First-principles data

When FeW<sub>3</sub>Co<sub>2</sub>Ni<sub>2</sub> (Cmm2) is calculated with PBEsol, the average distance between Fe and its 12 nearest neighbours is 2.580 Å. We ran PBEsol on CrFeB8 (P2/m) and found that its average distance between Fe and its 12 nearest neighbours is 2.131 Å and its average distance between Cr and its 12 nearest neighbours is 2.151 Å.